Crystal, Symmetry, Functional, Remark, Result
tetragonal AlInAs2(100) [zincblende (110)]/rhombohedral Ge4As2Te7(0001) stack, -, r2SCAN+rVV10, -, work of separation 0.259 J/m²; shortest distance across 3.22 Å; interface dipole 0.294 eV
amorphous Si3N4/GaN stack, -, r²SCAN, a learned potential made the glass, insulator density 2.77 g/cm³; insulator's optical permittivity 3.87
hexagonal Tc(0001)/wurtzite-derived Zn2PN3(100) stack, -, r2SCAN+rVV10, -, shortest distance across 2.23 Å; interface dipole 0.706 eV
cubic TiN(100)/tetragonal Cu2ZnGeS4(110) stack, -, r2SCAN+rVV10, -, shortest distance across 1.94 Å; interface dipole -1.65 eV
WSeS/MoTeSe vdW heterojunction, -, r2SCAN+rVV10 with HSE06 band edges, this method failed a lab check: barrier for holes, hole barrier from the lower sheet into the upper 0.144 eV
"I41/amd Sn(110) on P-1 HfZrO4(110) [baddeleyite (110)], fit 2", -, r2SCAN+rVV10, -, shortest distance across 2.10 Å; interface dipole 1.15 eV
hexagonal Al3Mn, "P63/mmc, no. 194", r²SCAN, -, net magnetic moment 0.64 μB/atom
"P63/mmc Zr(10-11) on I-42m Zr3GeO8(101), fit 2", -, r2SCAN+rVV10 with HSE06 band edges, this method failed a lab check: a barrier's change between two metals on one substrate, electron barrier 0.875 eV; hole barrier 4.84 eV
half-Heusler NbFeSb(110)/orthorhombic Ag2SeO4(011), -, r2SCAN+rVV10 with HSE06 band edges, -, valence offset (film less substrate) 1.09 eV; conduction offset (film less substrate) 0.311 eV
P42/mnm IrO2(110) on P63/mmc GaSe(0001), -, r2SCAN+rVV10, -, shortest distance across 2.95 Å; interface dipole 0.598 eV
"B2 ErMg(100)/orthorhombic GeS(100) stack, lattice match 2", -, r2SCAN+rVV10, this method failed a lab check: work of separation, work of separation 2.63 J/m²
cubic ScN(100)/orthorhombic AlGaN2(010) [wurtzite (10-10)] stack, -, r2SCAN+rVV10, -, work of separation 1.22 J/m²; shortest distance across 2.13 Å; interface dipole -1.16 eV